Calculated properties

PET-MAD-S 1.6 (machine-learned potential) run on Nb2Hf2CN3 (R-3m) finished: G_VRH = 132.1 GPa, Young's modulus E in the Hill approximation = 334.6 GPa, second-order elastic constant C11 = 402.4 GPa, second-order elastic constant C12 = 140.0 GPa, second-order elastic constant C13 = 168.7 GPa, second-order elastic constant C33 = 391.0 GPa
MACE-MPA-0+D3(BJ) (machine-learned potential) run on lanthanum gallate (LaGaO3) (Pm-3m) finished: G_VRH = 101.2 GPa, Young's modulus E in the Hill approximation = 259.3 GPa, second-order elastic constant C11 = 325.8 GPa, second-order elastic constant C12 = 133.5 GPa, second-order elastic constant C44 = 104.7 GPa, isotropic Poisson ratio (VRH) = 0.281